DFT results

| Crystal | Case | Theory | Remark | Result |
|---|---|---|---|---|
| N-adsorbed InP(110) (θ = 4.1 N/nm², initially adsorbate-free surface) | 1.47 nm² supercell | r2SCAN+rVV10 | a rebuilt layer, which a real surface needn't reach | initial mean Bader charge of surface In later bonded to 1 added N 0.91 e; q_In from Bader analysis, averaged over surface In with 1 bonded added N, after modification 1.10 e; mean interatomic distance, prior to modification, along the In–P back bonds that stay intact, for surface In binding 1 added N 2.552 Å; d_bb(In–P), mean over intact back bonds, after modification, surface In bonded to 1 added N 2.581 Å |
| tetragonal SrTiO3(001) with TiO2 termination, initially bare, after uptake of 5.0 HF/nm² | 1.21 nm² supercell | r2SCAN+rVV10 | a rebuilt layer, which a real surface needn't reach | initial mean Bader charge of surface Ti later bonded to 2 added F 2.29 e; q_Ti from Bader analysis, averaged over surface Ti with 2 bonded added F, after modification 2.36 e; mean interatomic distance, prior to modification, along the Ti–O back bonds that stay intact, for surface Ti binding 2 added F 1.926 Å; d_bb(Ti–O), mean over intact back bonds, after modification, surface Ti bonded to 2 added F 1.920 Å |
| GaN(10-10) passivated by one NH2 on each outermost Ga and one H on each outermost N, after replacing 4.1 NH2 per nm² by Cl | 0.99 nm² supercell | r2SCAN+rVV10 | - | initial mean Bader charge of surface Ga later bonded to 1 added Cl 1.69 e; q_Ga from Bader analysis, averaged over surface Ga with 1 bonded added Cl, after modification 1.67 e; mean interatomic distance, prior to modification, along the Ga–N back bonds that stay intact, for surface Ga binding 1 added Cl 1.954 Å; d_bb(Ga–N), mean over intact back bonds, after modification, surface Ga bonded to 1 added Cl 1.927 Å |
| initially adsorbate-free p(2×2) buckled-dimer Si0.5Ge0.5(100), bearing 1.6 adsorbed H atoms per nm² | 1.23 nm² supercell | r2SCAN+rVV10 | one random arrangement of the alloy | initial mean Bader charge of surface Si later bonded to 1 added H 0.02 e; q_Si from Bader analysis, averaged over surface Si with 1 bonded added H, after modification 0.83 e; average intact back-bond distance to Ge and Si prior to modification, for surface Si subsequently coordinated by 1 added H 2.379 Å; mean back-bond length after the modification step for surface silicon bearing 1 added H (intact bonds to germanium and silicon only) 2.398 Å |
| I-covered Ru(10-10) at a coverage of 2.2 I atoms/nm², starting from the clean surface | 0.92 nm² supercell | r2SCAN+rVV10 | r2SCAN+rVV10's magnetism here may be an artefact | initial mean Bader charge of surface Ru later bonded to 1 added I -0.04 e; q_Ru from Bader analysis, averaged over surface Ru with 1 bonded added I, after modification 0.01 e; d_bb(Ru–Ru), mean over intact back bonds, before modification, surface Ru bonded to 1 added I 2.627 Å; ⟨d(Ru–Ru)⟩ of the intact back bonds after modification for surface Ru bonded to 1 of the added I atoms 2.643 Å |
| initially bare Nb(110), after adsorbing 1.1 O per nm² | 0.92 nm² cell | r2SCAN+rVV10 | - | initial mean Bader charge of surface Nb later bonded to 1 added O -0.10 e; q_Nb from Bader analysis, averaged over surface Nb with 1 bonded added O, after modification 0.37 e; d_bb(Nb–Nb), mean over intact back bonds, before modification, surface Nb bonded to 1 added O 2.827 Å; ⟨d(Nb–Nb)⟩ of the intact back bonds after modification for surface Nb bonded to 1 of the added O atoms 2.884 Å |
| H-adsorbed NbN(100) (θ = 1.3 H/nm², initially adsorbate-free surface) | 0.78 nm² supercell | r2SCAN+rVV10 | - | initial mean Bader charge of surface Nb later bonded to 1 added H 1.81 e; q_Nb from Bader analysis, averaged over surface Nb with 1 bonded added H, after modification 1.92 e; mean interatomic distance, prior to modification, along the Nb–N back bonds that stay intact, for surface Nb binding 1 added H 2.190 Å; d_bb(Nb–N), mean over intact back bonds, after modification, surface Nb bonded to 1 added H 2.235 Å |
| silicon (100) surface, initially bare with p(2×2) buckled dimers, after adsorption of 6.8 × 10¹⁴ HCl molecules/cm² | 1.18 nm² supercell | r2SCAN+rVV10 | a rebuilt layer, which a real surface needn't reach | initial mean Bader charge of surface Si later bonded to 1 added H -0.10 e; q_Si from Bader analysis, averaged over surface Si with 1 bonded added H, after modification 0.74 e |
| anatase-phase TiO2(001) slab, originally clean, partially S-exchanged (10.9 O per nm² replaced) | 1.28 nm² supercell | r2SCAN+rVV10 | a rebuilt layer, which a real surface needn't reach; the starting surface has a lower form | initial mean Bader charge of surface Ti later bonded to 2 added S 2.32 e; q_Ti from Bader analysis, averaged over surface Ti with 2 bonded added S, after modification 2.12 e; mean interatomic distance, prior to modification, along the Ti–O back bonds that stay intact, for surface Ti binding 2 added S 1.939 Å; d_bb(Ti–O), mean over intact back bonds, after modification, surface Ti bonded to 2 added S 1.937 Å |
| initially bare α-quartz SiO2(0001), closed by siloxane bridges, after replacing 2.8 O per nm² by S | 1.44 nm² supercell | r2SCAN+rVV10 | - | mean Bader charge on the unmodified surface, lifted Si bonded to 2 added S 3.35 e; mean Bader charge on the modified surface, lifted Si bonded to 2 added S 3.07 e; average length of the intact Si–O back bonds before surface modification (lifted surface Si bonded to 2 added S) 1.606 Å; mean d(Si–O) of intact back bonds after modification (lifted surface Si bearing 2 added S) 1.628 Å |
| Ge(111), with one H on each top Ge atom, after adsorbing 1.6 O per nm² | 1.25 nm² cell | r2SCAN+rVV10 | - | initial mean Bader charge of surface Ge later bonded to 1 added O 0.31 e; q_Ge from Bader analysis, averaged over surface Ge with 1 bonded added O, after modification 0.64 e; d_bb(Ge–Ge), mean over intact back bonds, before modification, surface Ge bonded to 1 added O 2.438 Å; ⟨d(Ge–Ge)⟩ of the intact back bonds after modification for surface Ge bonded to 1 of the added O atoms 2.441 Å |
| initially clean (111) surface of Cu2O after 4.8 O per nm² have each been replaced by 2 Cl | 1.24 nm² supercell | r2SCAN+rVV10 | a rebuilt layer, which a real surface needn't reach | mean Bader charge on the unmodified surface, lifted Cu bonded to 2 added Cl 0.64 e; mean Bader charge on the modified surface, lifted Cu bonded to 2 added Cl 0.53 e |